Simulation summary

formula	space group	method	remark	formation energy [eV per atom]
trigonal W₂Nb₂SSe₇	P3m1	PBE+D3(BJ)	-	-0.74
orthorhombic MgSnF₄	Pmn2₁	PET-MAD-S 1.6 (machine-learned potential)	doubtful: it includes the strain energy of another functional's geometry	-2.95